Calculated properties

According to r2SCAN+rVV10, a single manganese atom on the (111) face of platinum has a d_min(adatom–Pt) at the saddle point of the lowest-energy hopping path of 2.44 angstrom, a Δz from the clean surface's topmost atom, at the saddle point of the hop with the lowest activation energy of 1.91 angstrom, a Bader charge at the transition state for the most favourable hop of 0.94 e and an abs(μ_spin) on the adatom (Hirshfeld, easiest-hop saddle) of 4.61 Bohr magnetons.